{"formula": "alpha-LuAlB4", "case": "r²SCAN geometry, c < a < b setting", "xc": "HSE06 + Boltzmann transport with a constant mean free path", "remark": "the same calculation in r2SCAN missed its lab check; the mean Hall coefficient's sign depends on the scattering that is assumed; so anisotropic that a polycrystal's value can lie far from the mean", "ordinary Hall coefficient R_0 at 295 K in a weak field parallel to a (negative for electron-like carriers) [×10⁻¹⁰ m³/C]": 5.85, "ordinary low-field Hall coefficient R_H for B ∥ b at 295 K (negative for electrons) [×10⁻¹⁰ m³/C]": -0.867, "ordinary part of the weak-field Hall coefficient at 295 K for H//c (R_H < 0 if electron-like) [×10⁻¹⁰ m³/C]": -5.43, "direction-averaged initial slope dρ_H/dB of the ordinary Hall resistivity at 295 K (negative if electron-like) [×10⁻¹⁰ m³/C]": -0.151}
{"formula": "hexagonal tantalum rhenium silicide TaReSi", "sg": "P-62m", "case": "r2SCAN-optimized geometry", "xc": "HSE06 + Boltzmann transport with a constant mean free path", "remark": "the same calculation in r2SCAN missed its lab check; the mean Hall coefficient's sign depends on the scattering that is assumed; may not be converged", "ordinary Hall coefficient R_0 at 295 K in a weak field parallel to a (negative for electron-like carriers) [×10⁻¹⁰ m³/C]": 0.354, "ordinary part of the weak-field Hall coefficient at 295 K for H//c (R_H < 0 if electron-like) [×10⁻¹⁰ m³/C]": -1.20, "direction-averaged initial slope dρ_H/dB of the ordinary Hall resistivity at 295 K (negative if electron-like) [×10⁻¹⁰ m³/C]": -0.165}
{"formula": "cubic intermetallic Mo3Ir", "sg": "Pm-3n", "case": "r2SCAN-optimized geometry", "xc": "r2SCAN+SOC + Boltzmann transport with a constant mean free path", "remark": "the same calculation in r2SCAN missed its lab check; the lattice has imaginary phonons at 295 K in one or more functionals; the mean Hall coefficient's sign depends on the scattering that is assumed", "ordinary R_H (295 K, B → 0) [×10⁻¹⁰ m³/C]": -0.165}
{"formula": "cubic intermetallic Li3Pd", "sg": "Fm-3m", "case": "r2SCAN-optimized geometry", "xc": "r2SCAN + Boltzmann transport with a constant relaxation time", "remark": "this method missed its lab check on Hall coefficients for a constant mean free path", "ordinary R_H (295 K, B → 0) [×10⁻¹⁰ m³/C]": 0.473}
{"formula": "monoclinic rhenium phosphide Re3P4", "sg": "C2/m", "case": "r2SCAN-optimized geometry with lattice parameters b < c < a", "xc": "r2SCAN + Boltzmann transport with a constant mean free path", "remark": "this method missed its lab check; the mean Hall coefficient's sign depends on the scattering that is assumed; the bands' parts of the mean Hall coefficient nearly cancel, so unequal scattering could change even its sign; so anisotropic that a polycrystal's value can lie far from the mean", "direction-averaged initial slope dρ_H/dB of the ordinary Hall resistivity at 295 K (negative if electron-like) [×10⁻¹⁰ m³/C]": -0.874}
{"formula": "C15 Au2Pb", "case": "r2SCAN-optimized geometry", "xc": "PBEsol + Boltzmann transport with a constant mean free path", "remark": "the same calculation in r2SCAN missed its lab check", "ordinary R_H (295 K, B → 0) [×10⁻¹⁰ m³/C]": -22.0}
{"formula": "Li8Pb3", "sg": "R-3m", "case": "r2SCAN structure", "xc": "r2SCAN+SOC + Boltzmann transport with a constant relaxation time", "remark": "the same calculation in r2SCAN missed its lab check on Hall coefficients for a constant mean free path; so anisotropic that a polycrystal's value can lie far from the mean", "ordinary Hall coefficient R_0 at 295 K in a weak field parallel to a (negative for electron-like carriers) [×10⁻¹⁰ m³/C]": -0.329, "ordinary part of the weak-field Hall coefficient at 295 K for H//c (R_H < 0 if electron-like) [×10⁻¹⁰ m³/C]": 3.37, "direction-averaged initial slope dρ_H/dB of the ordinary Hall resistivity at 295 K (negative if electron-like) [×10⁻¹⁰ m³/C]": 0.903}
{"formula": "orthorhombic intermetallic LuAl", "sg": "Pbcm", "case": "r²SCAN geometry, c < a < b setting", "xc": "r2SCAN+SOC + Boltzmann transport with a constant relaxation time", "remark": "the same calculation in r2SCAN missed its lab check on Hall coefficients for a constant mean free path; the mean Hall coefficient's sign depends on the scattering that is assumed", "ordinary Hall coefficient R_0 at 295 K in a weak field parallel to a (negative for electron-like carriers) [×10⁻¹⁰ m³/C]": 3.22, "ordinary low-field Hall coefficient R_H for B ∥ b at 295 K (negative for electrons) [×10⁻¹⁰ m³/C]": -0.258, "ordinary part of the weak-field Hall coefficient at 295 K for H//c (R_H < 0 if electron-like) [×10⁻¹⁰ m³/C]": 1.69, "direction-averaged initial slope dρ_H/dB of the ordinary Hall resistivity at 295 K (negative if electron-like) [×10⁻¹⁰ m³/C]": 1.55}
{"formula": "orthorhombic lithium lanthanum germanide LiLaGe2", "sg": "Pnma", "case": "r²SCAN meta-GGA geometry, axes labelled c, a, b from longest to shortest", "xc": "LAK + Boltzmann transport with a constant relaxation time", "remark": "the same calculation in r2SCAN missed its lab check on Hall coefficients for a constant mean free path; so anisotropic that a polycrystal's value can lie far from the mean", "ordinary Hall coefficient R_0 at 295 K in a weak field parallel to a (negative for electron-like carriers) [×10⁻¹⁰ m³/C]": -13.1, "ordinary low-field Hall coefficient R_H for B ∥ b at 295 K (negative for electrons) [×10⁻¹⁰ m³/C]": -9.62, "ordinary part of the weak-field Hall coefficient at 295 K for H//c (R_H < 0 if electron-like) [×10⁻¹⁰ m³/C]": 3.18, "direction-averaged initial slope dρ_H/dB of the ordinary Hall resistivity at 295 K (negative if electron-like) [×10⁻¹⁰ m³/C]": -6.50}
{"formula": "B2 CuBe", "case": "r2SCAN-optimized geometry", "xc": "HSE06 + Boltzmann transport with a constant mean free path", "remark": "the same calculation in r2SCAN missed its lab check", "ordinary R_H (295 K, B → 0) [×10⁻¹⁰ m³/C]": 0.452}
{"formula": "orthorhombic intermetallic La2Sn5", "sg": "Cmmm", "case": "relaxed using the r2SCAN functional, a the shortest axis and b the longest", "xc": "HSE06 + Boltzmann transport with a constant mean free path", "remark": "the same calculation in r2SCAN missed its lab check; a component's sign depends on the scattering that is assumed; so anisotropic that a polycrystal's value can lie far from the mean", "ordinary Hall coefficient R_0 at 295 K in a weak field parallel to a (negative for electron-like carriers) [×10⁻¹⁰ m³/C]": 5.18, "ordinary low-field Hall coefficient R_H for B ∥ b at 295 K (negative for electrons) [×10⁻¹⁰ m³/C]": -2.94, "ordinary part of the weak-field Hall coefficient at 295 K for H//c (R_H < 0 if electron-like) [×10⁻¹⁰ m³/C]": 11.0, "direction-averaged initial slope dρ_H/dB of the ordinary Hall resistivity at 295 K (negative if electron-like) [×10⁻¹⁰ m³/C]": 4.43}
{"formula": "cubic intermetallic Li2AuIn", "sg": "F-43m", "case": "r2SCAN-optimized geometry", "xc": "LAK + Boltzmann transport with a constant relaxation time", "remark": "the same calculation in r2SCAN missed its lab check on Hall coefficients for a constant mean free path", "ordinary R_H (295 K, B → 0) [×10⁻¹⁰ m³/C]": 1.20}
{"formula": "YTe2", "sg": "P4/nmm", "case": "r2SCAN structure", "xc": "PBEsol + Boltzmann transport with a constant relaxation time", "remark": "the same calculation in r2SCAN missed its lab check on Hall coefficients for a constant mean free path; without dispersion, so weakly bound layers or chains may lie too far apart; may not be converged; so anisotropic that a polycrystal's value can lie far from the mean; numerically unsure, as it hardly conducts in one direction", "ordinary Hall coefficient R_0 at 295 K in a weak field parallel to a (negative for electron-like carriers) [×10⁻¹⁰ m³/C]": -11.2, "ordinary part of the weak-field Hall coefficient at 295 K for H//c (R_H < 0 if electron-like) [×10⁻¹⁰ m³/C]": 0.882, "direction-averaged initial slope dρ_H/dB of the ordinary Hall resistivity at 295 K (negative if electron-like) [×10⁻¹⁰ m³/C]": -7.18}
{"formula": "BaAu2Sn2", "sg": "P4/nmm", "case": "r2SCAN structure", "xc": "r2SCAN + Boltzmann transport with a constant relaxation time", "remark": "this method missed its lab check on Hall coefficients for a constant mean free path; so anisotropic that a polycrystal's value can lie far from the mean", "ordinary Hall coefficient R_0 at 295 K in a weak field parallel to a (negative for electron-like carriers) [×10⁻¹⁰ m³/C]": 5.73, "ordinary part of the weak-field Hall coefficient at 295 K for H//c (R_H < 0 if electron-like) [×10⁻¹⁰ m³/C]": -1.97, "direction-averaged initial slope dρ_H/dB of the ordinary Hall resistivity at 295 K (negative if electron-like) [×10⁻¹⁰ m³/C]": 3.16}
{"formula": "tetragonal intermetallic La2Rh2In", "sg": "P4/mbm", "case": "r2SCAN-optimized geometry", "xc": "HSE06 + Boltzmann transport with a constant relaxation time", "remark": "the same calculation in r2SCAN missed its lab check on Hall coefficients for a constant mean free path", "ordinary Hall coefficient R_0 at 295 K in a weak field parallel to a (negative for electron-like carriers) [×10⁻¹⁰ m³/C]": -3.14, "ordinary part of the weak-field Hall coefficient at 295 K for H//c (R_H < 0 if electron-like) [×10⁻¹⁰ m³/C]": -10.5, "direction-averaged initial slope dρ_H/dB of the ordinary Hall resistivity at 295 K (negative if electron-like) [×10⁻¹⁰ m³/C]": -5.58}
{"formula": "C14 Laves phase Na2Ba", "case": "r2SCAN-optimized geometry", "xc": "LAK + Boltzmann transport with a constant mean free path", "remark": "the same calculation in r2SCAN missed its lab check; a lower, magnetic state may exist", "ordinary Hall coefficient R_0 at 295 K in a weak field parallel to a (negative for electron-like carriers) [×10⁻¹⁰ m³/C]": -7.22, "ordinary part of the weak-field Hall coefficient at 295 K for H//c (R_H < 0 if electron-like) [×10⁻¹⁰ m³/C]": -12.0, "direction-averaged initial slope dρ_H/dB of the ordinary Hall resistivity at 295 K (negative if electron-like) [×10⁻¹⁰ m³/C]": -8.83}
{"formula": "tetragonal platinum thallium silicide Pt5TlSi", "sg": "P4/mmm", "case": "r2SCAN-optimized geometry", "xc": "r2SCAN+SOC + Boltzmann transport with a constant mean free path", "remark": "the same calculation in r2SCAN missed its lab check", "ordinary Hall coefficient R_0 at 295 K in a weak field parallel to a (negative for electron-like carriers) [×10⁻¹⁰ m³/C]": 6.00, "ordinary part of the weak-field Hall coefficient at 295 K for H//c (R_H < 0 if electron-like) [×10⁻¹⁰ m³/C]": 2.53, "direction-averaged initial slope dρ_H/dB of the ordinary Hall resistivity at 295 K (negative if electron-like) [×10⁻¹⁰ m³/C]": 4.84}
{"formula": "hexagonal intermetallic ZrAuGa", "sg": "P-6m2", "case": "r2SCAN-optimized geometry", "xc": "PBEsol + Boltzmann transport with a constant mean free path", "remark": "the same calculation in r2SCAN missed its lab check; the mean Hall coefficient's sign depends on the scattering that is assumed", "ordinary Hall coefficient R_0 at 295 K in a weak field parallel to a (negative for electron-like carriers) [×10⁻¹⁰ m³/C]": -14.6, "ordinary part of the weak-field Hall coefficient at 295 K for H//c (R_H < 0 if electron-like) [×10⁻¹⁰ m³/C]": 18.6, "direction-averaged initial slope dρ_H/dB of the ordinary Hall resistivity at 295 K (negative if electron-like) [×10⁻¹⁰ m³/C]": -3.51}
{"formula": "cubic rhenium silicide ReSi", "sg": "P213", "case": "r2SCAN-optimized geometry", "xc": "r2SCAN + Boltzmann transport with a constant mean free path", "remark": "this method missed its lab check; the mean Hall coefficient's sign depends on the scattering that is assumed; the bands' parts of the mean Hall coefficient nearly cancel, so unequal scattering could change even its sign", "ordinary R_H (295 K, B → 0) [×10⁻¹⁰ m³/C]": 0.297}
{"formula": "cubic lanthanum rhodium silicide LaRhSi", "sg": "P213", "case": "r2SCAN-optimized geometry", "xc": "LAK + Boltzmann transport with a constant mean free path", "remark": "the same calculation in r2SCAN missed its lab check", "ordinary R_H (295 K, B → 0) [×10⁻¹⁰ m³/C]": 10.9}
{"formula": "cubic cesium silver gold chloride Cs2AgAuCl6", "sg": "Fm-3m", "case": "r2SCAN-optimized geometry", "xc": "PBEsol + Boltzmann transport with a constant relaxation time", "remark": "the same calculation in r2SCAN missed its lab check on Hall coefficients for a constant mean free path; without dispersion, so weakly bound layers or chains may lie too far apart; the mean Hall coefficient's sign depends on the scattering that is assumed", "ordinary R_H (295 K, B → 0) [×10⁻¹⁰ m³/C]": 5.75}
{"formula": "LuRh3C", "sg": "Pm-3m", "case": "r2SCAN structure", "xc": "LAK + Boltzmann transport with a constant relaxation time", "remark": "the same calculation in r2SCAN missed its lab check on Hall coefficients for a constant mean free path; the mean Hall coefficient's sign depends on the scattering that is assumed", "ordinary R_H (295 K, B → 0) [×10⁻¹⁰ m³/C]": 67.7}
{"formula": "cubic intermetallic LiRhAl2", "sg": "Fm-3m", "case": "r2SCAN-optimized geometry", "xc": "PBEsol + Boltzmann transport with a constant relaxation time", "remark": "the same calculation in r2SCAN missed its lab check on Hall coefficients for a constant mean free path", "ordinary R_H (295 K, B → 0) [×10⁻¹⁰ m³/C]": 0.698}
{"formula": "hexagonal intermetallic CaNi2Zn3", "sg": "P6/mmm", "case": "r2SCAN-optimized geometry", "xc": "HSE06 + Boltzmann transport with a constant mean free path", "remark": "the same calculation in r2SCAN missed its lab check; may not be converged; so anisotropic that a polycrystal's value can lie far from the mean", "ordinary Hall coefficient R_0 at 295 K in a weak field parallel to a (negative for electron-like carriers) [×10⁻¹⁰ m³/C]": 0.841, "ordinary part of the weak-field Hall coefficient at 295 K for H//c (R_H < 0 if electron-like) [×10⁻¹⁰ m³/C]": 0.267, "direction-averaged initial slope dρ_H/dB of the ordinary Hall resistivity at 295 K (negative if electron-like) [×10⁻¹⁰ m³/C]": 0.650}
{"formula": "Zr2SnC MAX phase", "sg": "P63/mmc", "case": "r2SCAN-optimized geometry", "xc": "HSE06 + Boltzmann transport with a constant relaxation time", "remark": "the same calculation in r2SCAN missed its lab check on Hall coefficients for a constant mean free path; a component's sign depends on the scattering that is assumed", "ordinary Hall coefficient R_0 at 295 K in a weak field parallel to a (negative for electron-like carriers) [×10⁻¹⁰ m³/C]": -3.86, "ordinary part of the weak-field Hall coefficient at 295 K for H//c (R_H < 0 if electron-like) [×10⁻¹⁰ m³/C]": -0.985, "direction-averaged initial slope dρ_H/dB of the ordinary Hall resistivity at 295 K (negative if electron-like) [×10⁻¹⁰ m³/C]": -2.90}
{"formula": "V2C", "sg": "Pbcn", "case": "r2SCAN structure, axes a < c < b", "xc": "LAK + Boltzmann transport with a constant relaxation time", "remark": "the same calculation in r2SCAN missed its lab check on Hall coefficients for a constant mean free path", "ordinary Hall coefficient R_0 at 295 K in a weak field parallel to a (negative for electron-like carriers) [×10⁻¹⁰ m³/C]": 7.94, "ordinary low-field Hall coefficient R_H for B ∥ b at 295 K (negative for electrons) [×10⁻¹⁰ m³/C]": 0.427, "ordinary part of the weak-field Hall coefficient at 295 K for H//c (R_H < 0 if electron-like) [×10⁻¹⁰ m³/C]": 4.44, "direction-averaged initial slope dρ_H/dB of the ordinary Hall resistivity at 295 K (negative if electron-like) [×10⁻¹⁰ m³/C]": 4.27}
{"formula": "fcc Au", "case": "r2SCAN-optimized geometry", "xc": "HSE06 + Boltzmann transport with a constant mean free path", "remark": "the same calculation in r2SCAN missed its lab check", "ordinary R_H (295 K, B → 0) [×10⁻¹⁰ m³/C]": -0.663}
{"formula": "EuGe2-type CaSi2", "sg": "P-3m1", "xc": "PBEsol + Boltzmann transport with electron-phonon scattering", "remark": "the same calculation in r2SCAN missed its lab check on Hall coefficients for a constant mean free path; the functionals disagree on the Hall coefficient's sign", "ordinary Hall coefficient R_0 at 295 K in a weak field parallel to a (negative for electron-like carriers) [×10⁻¹⁰ m³/C]": 1.49, "ordinary part of the weak-field Hall coefficient at 295 K for H//c (R_H < 0 if electron-like) [×10⁻¹⁰ m³/C]": -4.62, "direction-averaged initial slope dρ_H/dB of the ordinary Hall resistivity at 295 K (negative if electron-like) [×10⁻¹⁰ m³/C]": -0.548, "phonon-limited Hall mobility at 295 K from direction-averaged transport coefficients [cm2/V·s]": 2.6}
{"formula": "orthorhombic intermetallic Au2Ga", "sg": "Cmc21", "case": "relaxed using the r2SCAN functional, a the shortest axis and b the longest", "xc": "r2SCAN + Boltzmann transport with a constant mean free path", "remark": "this method missed its lab check; the bands' parts of the mean Hall coefficient nearly cancel, so unequal scattering could change even its sign", "ordinary Hall coefficient R_0 at 295 K in a weak field parallel to a (negative for electron-like carriers) [×10⁻¹⁰ m³/C]": -2.58, "ordinary low-field Hall coefficient R_H for B ∥ b at 295 K (negative for electrons) [×10⁻¹⁰ m³/C]": 5.19, "ordinary part of the weak-field Hall coefficient at 295 K for H//c (R_H < 0 if electron-like) [×10⁻¹⁰ m³/C]": 8.36, "direction-averaged initial slope dρ_H/dB of the ordinary Hall resistivity at 295 K (negative if electron-like) [×10⁻¹⁰ m³/C]": 3.66}
{"formula": "tetragonal intermetallic LiLaBi2", "sg": "P4/nmm", "case": "r2SCAN-optimized geometry", "xc": "HSE06 + Boltzmann transport with a constant relaxation time", "remark": "the same calculation in r2SCAN missed its lab check on Hall coefficients for a constant mean free path; without dispersion, so weakly bound layers or chains may lie too far apart; so anisotropic that a polycrystal's value can lie far from the mean", "ordinary Hall coefficient R_0 at 295 K in a weak field parallel to a (negative for electron-like carriers) [×10⁻¹⁰ m³/C]": -45.4, "ordinary part of the weak-field Hall coefficient at 295 K for H//c (R_H < 0 if electron-like) [×10⁻¹⁰ m³/C]": 0.018, "direction-averaged initial slope dρ_H/dB of the ordinary Hall resistivity at 295 K (negative if electron-like) [×10⁻¹⁰ m³/C]": -30.3}
{"formula": "hexagonal intermetallic CaZnPb", "sg": "P63/mmc", "case": "r2SCAN-optimized geometry", "xc": "LAK + Boltzmann transport with a constant mean free path", "remark": "the same calculation in r2SCAN missed its lab check; the mean Hall coefficient's sign depends on the scattering that is assumed; so anisotropic that a polycrystal's value can lie far from the mean", "ordinary Hall coefficient R_0 at 295 K in a weak field parallel to a (negative for electron-like carriers) [×10⁻¹⁰ m³/C]": -74.2, "ordinary part of the weak-field Hall coefficient at 295 K for H//c (R_H < 0 if electron-like) [×10⁻¹⁰ m³/C]": -4.47, "direction-averaged initial slope dρ_H/dB of the ordinary Hall resistivity at 295 K (negative if electron-like) [×10⁻¹⁰ m³/C]": -50.9}
{"formula": "Heusler Ni2HfAl", "sg": "Fm-3m", "case": "r2SCAN-optimized geometry", "xc": "PBEsol + Boltzmann transport with a constant mean free path", "remark": "the same calculation in r2SCAN missed its lab check; the mean Hall coefficient's sign depends on the scattering that is assumed", "ordinary R_H (295 K, B → 0) [×10⁻¹⁰ m³/C]": 0.118}